{"formula": "magnesium zinc oxide (MgZnO₂)", "sg": "Cm, monoclinic", "case": "ε_[010] = +3%, uniaxial", "xc": "BLYP", "m_h* (harmonic average over directions) [m_0]": 1.145}
{"formula": "W₂Mo₂S₃Se₅", "sg": "P3m1, trigonal", "case": "+1.6% biaxial (0001) strain at constant perpendicular cell length", "xc": "PBE+D3(BJ)", "theoretical bandgap [eV]": 0.37}
{"formula": "TlMgLaMoO₆", "sg": "F4̄3m, cubic", "xc": "DFT-PBE", "m_h* (harmonic average over directions) [m_0]": 1.068}
{"formula": "platinum cobalt silicide (PtCoSi₄)", "sg": "P4/mmm, tetragonal", "xc": "SevenNet-l3i5 (machine-learned potential)", "remark": "without LO-TO splitting", "ω_max(Γ) [cm⁻¹]": 361}
{"formula": "Mg2CdCaSe4", "sg": "Cm", "case": "+3% biaxial strain in the (001) plane", "xc": "HSE06@PBE", "theoretical E_g^dir [eV]": 2.569}
{"formula": "indium aluminum nitride (InAlN₂)", "sg": "P3m1, trigonal", "xc": "PET-OMat-S (machine-learned potential)", "polycrystalline shear modulus in the Voigt-Reuss-Hill approximation [GPa]": 80.75, "isotropic Young's modulus in the Voigt–Reuss–Hill (VRH) scheme [GPa]": 204.9, "elastic stiffness coefficient c11 [GPa]": 253.8, "elastic stiffness coefficient c12 [GPa]": 92.08, "elastic stiffness coefficient c13 [GPa]": 80.59, "elastic stiffness coefficient c33 [GPa]": 316.8}
{"formula": "orthorhombic CaCl₂", "sg": "Pnnm, orthorhombic", "xc": "PBEsol+D3(BJ)", "average electron effective mass [m_0]": 0.88}
{"formula": "Ta2WMoSe8", "sg": "P3m1", "xc": "PBE+D3(BJ)", "ΔH_f [eV per atom]": -0.70}
{"formula": "Mg4Eu2SmAl7", "sg": "Immm", "xc": "PBE+U", "a [angstrom]": 4.624, "lattice parameter b [angstrom]": 10.47, "c [angstrom]": 13.22}
{"formula": "indium arsenide (InAs)", "case": "ε_[001] = +2%, uniaxial", "xc": "PBE+D3(BJ)+SOC", "strain energy per atom [meV/atom]": 1.615, "uniaxial tensile stress (negative in compression) [GPa]": 0.924}
{"formula": "BaCaLuAsO₆", "sg": "F4̄3m, cubic", "xc": "DFT-r2SCAN", "m_h* (harmonic average over directions) [m_0]": 1.311}
{"formula": "Zn5S4Se", "sg": "R3m", "xc": "MACE-MPA-0 (machine-learned potential)", "elastic stiffness coefficient c44 [GPa]": 25.69}
{"formula": "ScRuP", "sg": "P-62m", "xc": "PET-OMat-S (machine-learned potential)", "atomic volume [Å3/atom]": 15.0}
{"formula": "zirconium tantalum titanium silicide (ZrTaTi₂Si₄)", "sg": "Pmmm, orthorhombic", "xc": "PET-OMat-S (machine-learned potential)", "remark": "without LO-TO splitting", "ω_max(Γ) [cm⁻¹]": 377}
{"formula": "magnesium cadmium zinc oxide (Mg₂CdZnO₄)", "sg": "R3̄m, rhombohedral", "xc": "DFT-PBEsol", "lowest optical phonon frequency at Γ (imaginary shown as negative) [cm⁻¹]": 87.88, "orientationally averaged electronic relative permittivity ε_r,∞": 4.412, "zero-frequency electronic refractive index (directional average)": 2.100}
{"formula": "Na₄H₃F", "sg": "Pm3̄m, cubic", "case": "ε_[110] = +1%, uniaxial", "xc": "HSE06@PBE", "theoretical bandgap [eV]": 4.93}
{"formula": "TiMoN2", "sg": "P-3m1", "case": "on the lattice of ZrMoN2", "xc": "DFT-PBE", "mean carrier speed at the Fermi energy [10⁵ m/s]": 3.186}
{"formula": "beta-Mg₂Si", "expt.": "band gap = 0.77 eV (cubic)", "xc": "GW (G₀W₀@PBE)", "theoretical bandgap [eV]": 0.57}
{"formula": "ZrSiTe", "sg": "P4/nmm, tetragonal", "case": "ε_[110] = -1%, uniaxial", "xc": "PBE+D3(BJ)", "remark": "without LO-TO splitting", "ω_max(Γ) [cm⁻¹]": 340}
{"formula": "platinum nickel silicide (PtNi₃Si₈)", "sg": "Cmmm, orthorhombic", "xc": "DFT-r2SCAN", "ΔH_f [eV per atom]": -0.35}
{"formula": "mercury zinc telluride (Hg₂ZnTe₃)", "sg": "Imm2, orthorhombic", "xc": "DFT (LDA)", "remark": "without LO-TO splitting", "ω_max(Γ) [cm⁻¹]": 182}
{"formula": "TaSiC₂", "sg": "P6₃mc, hexagonal", "xc": "TPSS", "density of electronic states g(E) within roughly 0.2 eV on either side of the Fermi level [states/eV per atom]": 0.337}
{"formula": "BaYbPCl", "sg": "R3m, rhombohedral", "xc": "MACE-MPA-0+D3(BJ) (machine-learned potential)", "polycrystalline shear modulus in the Voigt-Reuss-Hill approximation [GPa]": 22.02, "isotropic Young's modulus in the Voigt–Reuss–Hill (VRH) scheme [GPa]": 54.30, "elastic stiffness coefficient c11 [GPa]": 60.14, "elastic stiffness coefficient c12 [GPa]": 19.49, "elastic stiffness coefficient c13 [GPa]": 24.27, "elastic stiffness coefficient c33 [GPa]": 48.75}
{"formula": "Mo₄S₃Se₃Te₂", "sg": "P3m1, trigonal", "xc": "PBE+D3(BJ)", "remark": "doubtful: the gap is so narrow that the bands may be inverted", "average electron effective mass [m_0]": 0.76}
{"formula": "VGe2Sb", "sg": "R3m", "xc": "DFT-PBE", "density of electronic states g(E) within roughly 0.2 eV on either side of the Fermi level [states/eV per atom]": 0.749, "mean carrier speed at the Fermi energy [10⁵ m/s]": 2.493}
{"formula": "manganese zinc tin carbide (Mn₆ZnSnC₂)", "sg": "P4/mmm, tetragonal", "case": "uniaxial [100] strain of +3.6%, laterally clamped", "xc": "DFT-PBEsol", "remark": "doubtful", "strain energy per atom [meV/atom]": 17.50}
{"formula": "Co₃GeSnS₂", "sg": "R3̄m, rhombohedral", "case": "ferromagnetic", "xc": "DFT-HSE06", "magnetic moment per atom [μ_B/atom]": 0.14}
{"formula": "NiCu₃ intermetallic", "sg": "Cmmm, orthorhombic", "case": "at a pressure of 6 GPa", "xc": "DFT-PBEsol", "density of electronic states g(E) within roughly 0.2 eV on either side of the Fermi level [states/eV per atom]": 0.492, "mean carrier speed at the Fermi energy [10⁵ m/s]": 5.604}
{"formula": "hcp Mg", "sg": "P6₃/mmc, hexagonal", "case": "at a pressure of 2 GPa", "xc": "RPBE+D3", "remark": "doubtful", "mean carrier speed at the Fermi energy [10⁵ m/s]": 9.016}
{"formula": "TeI₂", "sg": "P4₂/mnm, tetragonal", "xc": "rev-vdW-DF2", "m_h* (harmonic average over directions) [m_0]": 0.481}
{"formula": "niobium hafnium oxide (Nb₃HfO₈)", "sg": "Cmmm, orthorhombic", "xc": "DFT-PBEsol", "atomic volume [Å3/atom]": 11.9}
{"formula": "rubidium gallium copper arsenide (RbGaCuAs₂)", "sg": "P4̄m2, tetragonal", "xc": "DFT-PBEsol", "remark": "doubtful", "density of electronic states g(E) within roughly 0.2 eV on either side of the Fermi level [states/eV per atom]": 0.193}